[PBEsol + non-self-consistent spin-orbit coupling on rescaled r2SCAN geometries] tantalum (Im3̄m), unsupported (110) film with a thickness of 0.23 nm, made, 1 atomic layer, 300 K, current along [1-1-1] (remark: not checked against measurements): ballistic conductance per width (Fermi level shifted by -0.2 eV) = 6.46 G₀/nm, ballistic conductance per width (Fermi level shifted by -0.1 eV) = 4.90 G₀/nm, ballistic conductance per width (Fermi level shifted by +0.1 eV) = 7.21 G₀/nm, ballistic conductance per width (Fermi level shifted by +0.2 eV) = 7.26 G₀/nm
[r²SCAN] palladium silicide (P6̄2m), unsupported (101̄0) film with a thickness of 1.12 nm, made, 14 atomic layers, both faces Pd-terminated and cut 0.34 Å above the next Si layer, 300 K, current along [0001] (remark: not checked against measurements): ballistic conductance per width = 5.12 G₀/nm, ballistic conductance per cross-sectional area = 0.354 ×10¹⁵ S/m², ratio to the bulk's ballistic conductance per area = 0.754, ratio to the bulk's conductivity (at the same constant relaxation time) = 0.535
[HSE06] IGZO (P2/m), vacancy–Si defect pair (v_In–Si_Ga), Ga and Zn ordered in rows, charge -1, spin 1/2, on the In site with 6 O at a mean 2.19 Å, about C1 symmetry, nucleus: In with 6 O at 2.09 to 2.25 Å, 2.24 Å from the atom with the most spin: quadrupole coupling eQVzz/h of ¹¹⁵In = 164 MHz, field-gradient asymmetry η = 0.57, net spin on the atom (in its Voronoi cell) = -0.005 electrons, net s spin on the atom (in its PAW sphere) = -0.003 electrons, net p spin on the atom (in its PAW sphere) = -0.005 electrons
[r²SCAN] CsCl-type NiAl(110) / N (6.9 atoms/nm²) / CsCl-type NiAl(110) stack, listed from the bottom up, close-packed rows parallel (remark: this method missed its lab check; an idealized interface; a lower structure may exist): work of separation (at the weakest cut) = 2.74 J/m²
[r²SCAN] an extra O atom in amorphous W2C, in one cell, at the highest saddle of the easiest endless path, with nearby atoms W 1.91, W 1.93, W 1.96 Å away (remark: a learned potential made the glass): Bader charge of O = -1.23 e, rough partial volume of O = 12.6 Å³, largest displacement of a host atom (one of W) = 0.38 Å
[ωB97M-V//ωB97X-D3(BJ)] gaseous Mo(OH)2, name: dihydroxomolybdenum: change in the cation's energy on relaxing from the neutral's geometry = -0.81 eV, change in the anion's energy on relaxing from the neutral's geometry = -0.12 eV
[rev-vdW-DF2] Al(CH₃CH(CH₂)CH₃)2* + CuCl* → Al(CH₃CH(CH₂)CH₃)2Cl* + Cu* on the Al-terminated θ-CuAl₂(001) surface (remark: this method missed its lab check; the saddle has no imaginary mode on a rigid slab; the surface itself rearranges): activation barrier from the separately adsorbed reactants = 0.48 eV
[r2SCAN+rVV10] TiCl₄ adsorption on fluorinated bixbyite In₂O₃(111), F coverage 10.1 nm⁻², coverage 0.56 per nm², intact (remark: distant slab atoms move, so it may depend on the cell's size; one of several forms of this termination; at best metastable, as a reacted form is lower in r2SCAN+rVV10; a bond of the surface opens): shortest bond from adsorbate Cl to surface In = 2.51 Å, shortest bond from adsorbate Ti to surface F = 1.84 Å, largest change in Ti-Cl bond length on adsorption = 0.321 Å
[B2GP-PLYP-D3(BJ)//ωB97X-D3(BJ)] the gas-phase dissociative electron attachment e⁻ + GeCl2(OMe2) → GeCl2⁻ + Me2O (remark: not checked against measurements): thermochemical threshold energy at 0 K = -0.70 eV
[r2SCAN+rVV10+SOC] P_Se defect in a free-standing 1T-HfSe₂ monolayer (remark: a shallow level, mostly set by the cell's size; depends on the cell's size; one charge is never the lowest in HSE06 (negative U); such values missed their lab check): transition level above valence band (0/-1) = 0.19 eV, transition level below conduction band (0/-1) = 0.59 eV, transition level relative to the vacuum level (0/-1) = -5.53 eV
[optB86b-vdW on r2SCAN geometries] tantalum nitride (P6̄m2), vacancy-mediated migration of Co, on N's site, paired with a vacancy of N (remark: the same calculation in r2SCAN missed its lab check; a lower path may be missing): activation energy of diffusion at a fixed vacancy concentration = 2.01 eV
[HSE06] wurtzite GaN with Si on 6.25% of the cation sites and compensating vacancies on 2.08% of the cation sites, stress-free, one quasi-random Ga44Si3N48 cell, single domain (remark: the same calculation in r2SCAN+rVV10 missed its lab check): piezoelectric constant d33 = 2.6 pm/V, piezoelectric constant d31 = -1.3 pm/V, piezoelectric constant d15 = -3.0 pm/V, piezoelectric constant d33,f of a clamped film (along c) = 2.01 pm/V
[r²SCAN] heavily fluorine-doped In₂O₃ (Ia-3) with 4.17% oxygen-site substitution (1.9×10²¹ cm⁻³), periodic array of neutral dopants, at the undoped r2SCAN lattice, no spin-orbit coupling (remark: the same calculation in HSE06 missed its lab check): Fermi level above the valence band edge = 3.249 eV, rise of the absorption edge = 1.626 eV, optical effective mass of the electrons = 0.465 m_e, unscreened plasma energy = 2.38 eV
[rev-vdW-DF2//r2SCAN+rVV10] AlMe3 adsorbed on amorphous SiO2 with 4.1 F per nm², coverage 0.69 per nm², reacted: split into AlC2H6 (on F and O) and CH3 (on Si), 1 Al-C bond opened (remark: not checked against measurements; one small patch, and a learned potential made the glass; counts from the monomer, though the vapour can be largely dimers; the surface is metastable, as it has a lower form; other products may be lower): reactive adsorption energy from the gas (negative if exothermic) = -2.14 eV
[transition-state theory on rev-vdW-DF2//r2SCAN+rVV10 (no better than guessing on published processes)] bare Cu(111) surface relative to amorphous TiO₂ with 4.1 OH nm⁻², initial uptake of dichlorobis(cyclopentadienyl)hafnium with no inhibitor, precursor at 10 Pa (remark: this method missed its lab check on sticking probabilities; first steps on ideal surfaces, not a film's selectivity; one patch of a glass that a learned potential made; the limits are for a further step that takes 1 s or no time; this approach missed its lab check on selectivity; uptake on Cu(111) may be too high; uptake on TiO2 may be too high): lower limit of log10 of the uptake rate on Cu(111) over that on TiO2 (150 °C) = -10.2, lower limit of log10 of the uptake rate on Cu(111) over that on TiO2 (250 °C) = -10.7, lower limit of log10 of the uptake rate on Cu(111) over that on TiO2 (350 °C) = -9.8, upper limit of log10 of the uptake rate on Cu(111) over that on TiO2 (150 °C) = -2.2, upper limit of log10 of the uptake rate on Cu(111) over that on TiO2 (250 °C) = -1.6, upper limit of log10 of the uptake rate on Cu(111) over that on TiO2 (350 °C) = -1.1
[LAK + Boltzmann transport] D513 Ni2Al3(11-20) with 8.1 O atoms per nm², deposited at random and annealed, mean of 2 samples, 135 Å² surface cell (remark: the same calculation in r2SCAN missed its lab check on pure metals): diffuseness 1 - p of electron scattering (share of drift momentum lost, 0 if specular) = 0.818, added resistivity times thickness per surface of a thick film (averaged over current directions) = 25.84 μΩ cm nm, added resistivity times thickness per surface of a thick film (current along [0001]) = 31.15 μΩ cm nm, added resistivity times thickness per surface of a thick film (current along [1-100]) = 20.52 μΩ cm nm
[LDA on r2SCAN+rVV10 geometries] vacuum-separated HfO₂ (1̄11) slab containing 6 cation layers and constructed from the monoclinic structure (space group P21/c), bare, doped with 1 Al for Hf and 1 interstitial H per 44 Å² cell, dopants in the outermost cation layer (remark: not checked against measurements): solution energy (taking up corundum and H2O and giving off monoclinic HfO2) = -0.268 eV per Al, change on doping in the vacuum-level step (face near the dopants minus far face) = -0.31 eV
[LAK on r2SCAN geometries] zirconium-doped R3m InGaZnO₄ with a dopant concentration of 3.1×10²¹ cm⁻³ (25% of the zinc sites), crystal with Ga and Zn in separate layers, periodic array of neutral dopants, at the undoped r2SCAN lattice, no spin-orbit coupling (remark: the same calculation in HSE06 missed its lab check): optical effective mass along c (undoped host with as many electrons in rigid bands) = 1.04 m_e, optical effective mass perpendicular to c (undoped host with as many electrons in rigid bands) = 0.694 m_e
[r2SCAN+rVV10 with HSE06 band edges] wurtzite cadmium selenide, interstitial O (remark: a lower state may be missing; spin-orbit coupling matters here, and is left out): transition level above valence band (+1/0) = 0.22 eV, transition level below conduction band (+1/0) = 1.37 eV
[LDA] Sc-substituted anatase TiO₂ with 2 Sc on the Ti sublattice and 1 vacancy on the O sublattice per 16 f.u., lowest arrangement found, stress-free, space group Pm, the ideal anatase cell's axes a ≤ b (remark: the same calculation in PBEsol on the r2SCAN+rVV10 structure missed its lab check): optical permittivity along a = 6.38, optical permittivity along b = 6.09, optical permittivity along c = 5.79
[r²SCAN] O vacancy occupied by a single H atom in amorphous In-Ga-Zn-O (In:Ga:Zn = 2:1:3), charge +1, with H bonded to Zn at 1.81 Å, In at 1.88 Å, and 2.78 Å from the nearest O (remark: a learned potential made the glass; this method's wavenumbers just missed their lab check): highest harmonic wavenumber of H = 1335 cm-1, Bader charge of H = -0.47 e
[r2SCAN+rVV10] a-HfO₂ slab with 6.7 surface OH per nm², reaction HfCp2Cl2 → HfC10H10Cl* + Cl* (HfCp2Cl2 = dichlorobis(cyclopentadienyl)hafnium), 1.19 nm² cell (remark: this method missed its lab check on barriers; one patch of a glass that a learned potential made; the saddle covers only part of the step): activation barrier (from the adsorbed state) = 1.09 eV, transition-state energy (relative to the separated reactants) = -0.25 eV
[ωB97M-V//PBE0-D3(BJ)] gas-phase reaction BH2(NH2) → BH + NH3 (remark: not checked against measurements; the saddle lies below the separated products; the program warned about an electronic state): activation enthalpy at 298 K (one step) = 453.1 kJ/mol, Gibbs energy of activation at 298 K and 1 bar (one step) = 450 kJ/mol, Gibbs energy of activation at 500 K and 1 bar (one step) = 447 kJ/mol, Gibbs energy of activation at 700 K and 1 bar (one step) = 445 kJ/mol
[r2SCAN+rVV10//rev-vdW-DF2] Hacac adsorbed on Si-terminated IrSi(011) (axes b < a < c), Hacac: acetylacetone (enol) (remark: the same calculation in rev-vdW-DF2 missed its lab check): adsorption energy (negative if bound) = -2.14 eV, formation energy (against CH4(g), H2O(g) and H2(g)) = 3.88 eV
[r2SCAN+rVV10] wz-Al₀.₆₇Sc₀.₃₃N with Hf and compensating vacancies on 6.25% and 2.08% of the cation lattice sites, respectively, stress-free, one quasi-random Al28Sc16Hf3N48 cell: mean Bader charge of Al = 2.49 e, mean Bader charge of Sc = 1.88 e, mean Bader charge of Hf = 2.33 e, mean Bader charge of N = -2.23 e
[r²SCAN] Cl at the coincidence boundary between Cu (001) and TiN (001), one solute atom per 0.83 nm², matched at 13:9 surface cells, rotated by 33.7°, TiN strained by 1.5% and 1.5% (remark: not checked against measurements; an idealized interface, with no sites tried inside the TiN; a lower, rearranged form on a fracture surface isn't counted; a lower, rearranged form isn't counted): free-surface segregation energy from a substitutional site in bulk Cu (negative if bound) (solute on the Cu fracture surface) = -3.99 eV
[PBEsol on HSE06 geometries] 4H-silicon carbide (P6₃mc), native C interstitial, 4H polytype, charge +1, spin 1/2, about C1 symmetry, nucleus: Si with 4 C at 1.83 to 1.87 Å, 1.83 Å from the atom with the most spin (remark: the isotropic part lacks core polarization): isotropic ²⁹Si hyperfine coupling a = -22.4 MHz, axial ²⁹Si hyperfine coupling b (A∥ = a + 2b) = -2.99 MHz
[ωB97X-D3(BJ)] the gas-phase abstraction Al(CH3)2Cl + CH3 → Al(CH3)2 + CH3Cl: activation entropy at 298 K and 1 bar (from separated reactants, doublet path) = -129.6 J/(mol K), zero-point contribution to the activation enthalpy (from separated reactants, doublet path) = 14.3 kJ/mol
[HSE06 on r2SCAN geometries] silicon nitride (P6₃/m), β-Si3N4-type structure, in tension along [10-10], other stresses relaxed (remark: on a coarse k-mesh that may miss the band edges): band gap (at r2SCAN's highest stress) = 2.72 eV
[LAK] lutetium monosilicide (Cmcm) (remark: not checked against measurements): ballistic conductance per area (across the (111) plane) = 0.572 ×10¹⁵ S/m², ballistic conductance per area (mean over all planes) = 0.469 ×10¹⁵ S/m²
[rev-vdW-DF2//r2SCAN+rVV10] NH-functionalized TiN(111) with all sites of the next N plane taken by NH, MoO2Cl2 adsorbed, 0.93 nm² cell (remark: not checked against measurements; crowded by its periodic images; the adsorbed molecule is an ion): molecular adsorption energy (negative if bound) = -0.91 eV
[PBEsol] Pca21-phase ZrO₂ doped with 6.25% Ga and 6.25% Sc (cation-site basis) and containing 3.12% compensating O vacancies (O-site basis), stress-free, one quasi-random Zr28Ga2Sc2O62 cell, single domain, axis 1 the long one and 3 along the polarization as counted from fluorite (remark: not checked against measurements; the polar phase is strongly distorted): piezoelectric constant e31 = -1.38 C/m², piezoelectric constant e32 = -2.89 C/m², piezoelectric constant e15 = -0.13 C/m², piezoelectric constant e24 = 1.01 C/m²